Q: What does DFT (PBEsol) give for the band of the scissor of NH2 bonded to Hf and Si (the higher in wavenumber of 2 such; one mode per cell) at the reacting site after the step N-H* + Hf(OMe)4 → N-Hf(OMe)3* + MeOH on β-Si3N4(0001) with 6.0 NH2 and 6.0 NH per nm² (1.5 nm² cell) (remark: such values missed their lab check in r2SCAN+rVV10; the product may have lower forms)?
A: The harmonic wavenumber is 1521 cm-1.

Q: What does rev-vdW-DF2 give for the band of the antisymmetric Ge-H stretch of GeH3 bonded to Si (4 modes per cell) at the reacting site after the step Ge2H6(g) → GeH3* + GeH3* (at the two atoms of one dimer (bare Si and bare Si)) on otherwise H-passivated Si(001)-(2×1) surface (2.4 nm² cell) (remark: the product may have lower forms)?
A: The harmonic wavenumber (intensity-weighted mean) is 2063 cm-1.

Task: estimate the rev-vdW-DF2 result for the band of the Al-O stretch of OH bonded to two Al (mixed with the bend of OH bonded to two Al; motion of the slab's own bonds; the higher in wavenumber of 2 such; one mode per cell) at the reacting site after the step O-H* + MoOCl4 → O-MoOCl3* + HCl on hydroxyl-covered (0001) face of alpha-Al$_{2}$O$_{3}$ with 15.3 bridged OH groups/nm² (1.4 nm² cell) (remark: such values missed their lab check in r2SCAN+rVV10; the product may have lower forms; less sure, as it couples to atoms that were held).
Answer: harmonic wavenumber 711 cm-1

Task: estimate the DFT (PBEsol) result for the band of the Si-O stretch of OH bonded to Si (mixed with the motion of the slab's own bonds; the higher in wavenumber of 2 such; 2 modes per cell) at the reacting site after the step O-H* + SiMe3(NMe2) → O-SiMe2(NMe2)* + CH4 on a-SiO$_{2}$ with 4.1 surface OH sites per nm² (1.5 nm² cell) (remark: such values missed their lab check in r2SCAN+rVV10; one small patch, and a learned potential made the glass; the product may have lower forms).
Answer: harmonic wavenumber (intensity-weighted mean) 979 cm-1

Task: estimate the r2SCAN+rVV10 result for a loss peak (mostly the O-H stretch of OH bonded to Hf) in the infrared difference spectrum (after less before, reacting groups only, field normal to the surface, 20 cm-1 line width) of the step Mo(CO)6 → Mo(CO)5* + CO on hydroxylated monoclinic HfO$_{2}$($\bar{1}$11) with terminal and bridging OH densities of 2.3 and 2.3 nm⁻² respectively (1.3 nm² cell) (remark: such values missed their lab check in r2SCAN+rVV10; the product may have lower forms).
Answer: harmonic wavenumber 3812 cm-1

Q: What does hybrid DFT (HSE06) give for the O$_\text{S}$–Ta$_\text{Mo}$ pair in 2H-molybdenum(IV) sulfide in P6$_{3}$/mmc (2H polytype, at the measured lattice, charge -1, Cs symmetry, local vibrational mode: the 2nd highest of 3) (remark: may lie within the host's longitudinal optical band)?
A: The harmonic wavenumber is 502 cm-1.

Q: What does rev-vdW-DF2 give for the band of the skeletal bend at C bonded to As and three C (mixed with the rock of CH3 bonded to C; the 3rd highest in wavenumber of 3 such; 2 modes per cell) at the reacting site after the step AsH2C(CH3)3(g) → AsHC(CH3)3* + H* (at two bonded surface atoms (bare Al and bare As)) on clean AlAs(110) (1.4 nm² cell) (remark: the product may have lower forms)?
A: The harmonic wavenumber (intensity-weighted mean) is 376 cm-1.

Task: estimate the HSE06 at r2SCAN's lattice result for the C$_\text{O}$–H$_\text{i}$ pair in ordered Hf$_{0.5}$Zr$_{0.5}$O$_{2}$ in Pc (polar orthorhombic phase, Hf and Zr in alternate (001) planes, charge -3, at a 4-fold site of O, C1 symmetry, local vibrational mode: the 2nd highest of 4) (remark: the structure may be metastable in r2SCAN).
Answer: harmonic wavenumber 1299 cm-1

Task: estimate the DFT (PBEsol) result for the band of the bend of GeH bonded to three Ge (2 modes per cell) at the reacting site before the step AsH3(g) + H* → AsH2* + H2(g) (at a surface Ge atom) on hydrogen-terminated Ge(111) surface (1.2 nm² cell).
Answer: harmonic wavenumber (intensity-weighted mean) 538 cm-1

Task: estimate the ωB97X-D3(BJ) result for gaseous Fe(NO) (name: nitrosyliron) (remark: a ground state's spin is unsure).
Answer: harmonic wavenumber (mode 1 of 4 in ascending order) 146 cm-1, harmonic wavenumber (mode 2 of 4 in ascending order) 150 cm-1, harmonic wavenumber (mode 3 of 4 in ascending order) 487 cm-1 and harmonic wavenumber (mode 4 of 4 in ascending order) 1867 cm-1

Task: estimate the DFT (r2SCAN) result for the As$_\text{C}$–C$_\text{i}$ pair in cubic diamond (carbon) (charge 0, Cs symmetry, local vibrational mode: the 3rd highest of 4 found about its light atoms) (remark: the defect's name may not fit its relaxed structure; the defect has a further local mode, which wasn't calculated).
Answer: harmonic wavenumber 1466 cm-1 and harmonic wavenumber (¹³C in place of ¹²C at the defect's C) 1457 cm-1

Q: What does DFT (r2SCAN) give for the C$_\text{Si}$–O$_\text{C}$ pair in 4H-carborundum (4H polytype, charge +2, Cs symmetry, local vibrational mode: the highest of 2)?
A: The harmonic wavenumber is 1014 cm-1 and the harmonic wavenumber (¹³C in place of ¹²C at the defect's C) is 994 cm-1.

Q: What does ωB97X-D3(BJ) give for gaseous IrClBr2⁺ (quartet, cation of: dibromochloroiridium) (remark: a ground state's spin is unsure)?
A: The harmonic wavenumber (mode 1 of 6 in ascending order) is 61 cm-1, the harmonic wavenumber (mode 2 of 6 in ascending order) is 85 cm-1, the harmonic wavenumber (mode 3 of 6 in ascending order) is 93 cm-1, the harmonic wavenumber (mode 4 of 6 in ascending order) is 316 cm-1, the harmonic wavenumber (mode 5 of 6 in ascending order) is 339 cm-1 and the harmonic wavenumber (mode 6 of 6 in ascending order) is 462 cm-1.

Task: estimate the DFT (r2SCAN) result for the As$_\text{N}$–P$_\text{N}$ pair in GaN (gallium mononitride) (charge +2, C1 symmetry, local vibrational mode: the highest of 2, in a phonon gap) (remark: its lab check passed, but had no case like this).
Answer: harmonic wavenumber 462 cm-1